Formula; Space group; System; Method; Remark; Result; experimental value
In3HfRh8; #156; -; r2SCAN; -; density of states within about 0.4 eV of the Fermi level 0.834 states/eV per atom; -
CuFeBr2I2; #1; +2% (001) biaxial strain, out-of-plane dimension fixed; GW (G0W0 from r²SCAN); -; calculated band gap 2.0 eV; -
CsSnI2Br perovskite; #123; -; optB86b-vdW; -; mean electron effective mass 0.08 m_e; -
Mg3PtGa3Ge2; #189; -; WC; -; density of states within about 0.2 eV of the Fermi level 0.172 states/eV per atom; -
C5N4; #161; +3% (11-20) biaxial strain, out-of-plane dimension fixed; rev-vdW-DF2; doubtful; mean electron effective mass 2.42 m_e; -
MgPb3Sn2Se6; #156; -; PET-OMat-S (machine-learned potential); without LO-TO splitting; highest zone-center phonon frequency 223 cm-1; -
LuZn4; #139; -; PET-OMAD-S (machine-learned potential); -; "shear modulus (Hill average) 31.43 GPa; Young's modulus (Hill average) 83.60 GPa; Poisson's ratio (Hill average) 0.330; longitudinal speed of sound in a polycrystal 3.745 km/s; transverse speed of sound in a polycrystal 1.887 km/s; elastic Debye temperature 247.8 K"; -
V2Co4PtGeSi4; #107; at p = 5 GPa; SOGGA; -; "density of states within about 0.4 eV of the Fermi level 0.692 states/eV per atom; spin polarisation near the Fermi level 7.82 %; largest spin moment on one atom 0.415 μB"; -
TiNb5NiPt; #25; -; HSE06; -; density of states within about 0.2 eV of the Fermi level 0.490 states/eV per atom; -
C7H6N4Te; P-1; -; HSE06+D3; -; calculated smallest direct gap 2.515 eV; -
Cs2HgSe2; #12; with the lattice vectors of Cs2HgPo2; PBEsol; doubtful: a control may not isolate what it is meant to, or may not be quite as described; hole mass (harmonic mean over directions) 1.837 m_e; -
In3BP4; #44; (001) biaxial strain, ε = -1.2%; PET-MAD-S 1.6 (machine-learned potential); -; volume 23 Å³/atom; -
MnRuBr6; #12; (010) biaxial strain, ε = -2.4%; r²SCAN+rVV10; -; "longest distance from Br to its first shell of neighbours 2.695 Å; strain normal to the (010) plane 1.579 %"; -
CsInBiH; #156; (0001) biaxial strain, ε = +2%; sX-LDA; doubtful: the gap is so narrow that the bands may be crossed or inverted; calculated band gap 0.0 eV; -
InGa3AlSb5; #8; uniaxially strained by -1.5% along [1-100]; PBEsol; -; "energy relative to the unstrained cell 1.569 meV/atom; uniaxial stress, positive in tension -1.090 GPa"; -
PbS; #63; -; AFQMC; -; cohesive energy 3.756 eV/atom; PbS (Fm-3m): cohesive energy 574.2 kJ/mol (298.15 K, atomisation enthalpy at 298 K)
ordered GeSe0.25S0.75; #6; Pm-type order, 50% pairs of dissimilar atoms; LDA; doubtful: it includes the strain energy of another functional's geometry; energy relative to the Cm order -2.364 meV/atom; -
La3Ru2Pb3; C2/m; -; r2SCAN; -; "density of states within about 0.2 eV of the Fermi level 0.542 states/eV per atom; shear modulus (Hill average) 27.39 GPa; Young's modulus (Hill average) 72.27 GPa; Poisson's ratio (Hill average) 0.320; longitudinal speed of sound in a polycrystal 3.290 km/s; transverse speed of sound in a polycrystal 1.694 km/s"; -
FeAg3F7; #65; +1.8% shear deformation between [100] and [001]; AM05; -; calculated band gap 0.0 eV; -
Ti2Cu3; P4/nmm; +1.2% biaxial strain in the (001) plane; r²SCAN+D3(BJ); -; net magnetic moment 0.1 μB/atom; -
Hg3ZnS2Te2; P3m1; +2.4% biaxial strain in the (0001) plane; r2SCAN; -; "energy relative to the unstrained cell 8.374 meV/atom; mean in-plane stress, positive in tension 1.881 GPa"; -
B5AlP5As; #156; uniaxially strained by -3% along [11-20]; HSE06; -; calculated band gap 0.0 eV; -
trirutile Li2TiF6; -; at p = 9 GPa; PBEsol; -; change in volume -11.31 %; -
LuNbN2; P63/mmc; -; r2SCAN; -; volume 12 Å³/atom; -
MoPd; Pmma; +1.5% biaxial strain in the (100) plane; EAM (force field); -; "energy relative to the unstrained cell 4.797 meV/atom; mean in-plane stress, positive in tension 3.036 GPa"; -
Y3FeInS7; P63; -; PET-OMat-S (machine-learned potential); -; "shear modulus (Hill average) 29.82 GPa; Young's modulus (Hill average) 77.29 GPa; elastic constant C11 101.8 GPa; elastic constant C12 39.91 GPa; elastic constant C13 42.95 GPa; elastic constant C33 113.8 GPa"; -
La2LuNiAl3Ge2; #38; uniaxially strained by +1% along [010]; MS-PBEl; -; calculated band gap 0.0 eV; -
Ta4FeP; #124; (001) biaxial strain, ε = -1.2%; SOGGA; -; density of states within about 0.4 eV of the Fermi level 0.823 states/eV per atom; -
Ba2AuAg3Ge4; #115; -; PET-OMAD-S (machine-learned potential); without LO-TO splitting; highest zone-center phonon frequency 168 cm-1; -
Co3PtCu4; P2/m; +0.8% biaxial strain in the (001) plane; PET-OMat-S (machine-learned potential); -; "energy relative to the unstrained cell 0.669 meV/atom; mean in-plane stress, positive in tension 1.088 GPa"; -
YIn2AlP4; #139; -; SCAN+rVV10; -; density of states within about 0.2 eV of the Fermi level 0.269 states/eV per atom; -
NaAl2S3I; #8; -; vdW-DF-C09; doubtful; mean electron effective mass 0.39 m_e; -